formula, space group, case, method, remark, result
chalcopyrite SnZnSb2, -, "(110) surface plane, 6.6 Å film", PET-OMat-S (machine-learned potential), -, surface energy 0.43 J/m²
half-Heusler SnPdZr, -, "(110) surface plane, 4.5 Å film", HSE06@PBE, -, ionization potential (IP) 4.20 eV
ordered NbBr3.5Cl0.5, Cm, -, vdW-DF-cx, doubtful, hole effective mass m_h* harmonically averaged over directions 4.891 m_e
InScSi2O7, C2, -, r²SCAN, -, a 6.598 Å; unit-cell edge length b 8.583 Å; lattice constant c 4.706 Å; ρ_calc 4.191 g/cm3; average nearest-neighbor distance ⟨d_NN⟩ 1.714 Å; average distance from In to its 6 nearest neighbors 2.185 Å
Bi2S2Se, P2/m, -, MACE-MPA-0+D3(BJ) (machine-learned potential), -, formation enthalpy -0.48 eV per atom
Zn2SSe, P3m1, -, PBEsol+D3(BJ), doubtful: it includes the strain energy of another functional's geometry, formation enthalpy -0.72 eV per atom
SnGeSi4N8, Pm, "sulfur substituting for nitrogen (site 4 of 8), 6.25% S", PBE, -, calculated widest band gap in the vicinity of the Fermi level 2.272 eV; calculated gap between the highest occupied and lowest unoccupied levels 0.000 eV
WSiGe, Pmmn, "(010) surface plane, 4.0 Å film", r²SCAN, -, surface energy 2.00 J/m²
Zn6SSe5, P3m1, "neutral Se vacancy (site 1 of 5), 48-atom cell", PBE0@PBE, -, calculated gap between the highest occupied and lowest unoccupied levels 2.845 eV
CoPdGeSi, P4mm, -, MACE-MPA-0 (machine-learned potential), -, formation enthalpy -0.28 eV per atom
Ti2FeCo2Ga, Cmcm, -, r²SCAN, doubtful, magnetic moment per atom 0.52 μB/atom
Pd2Rh, P-3m1, -, r²SCAN, -, D(E) averaged from about 0.4 eV below to about 0.4 eV above E_F 1.639 states/eV per atom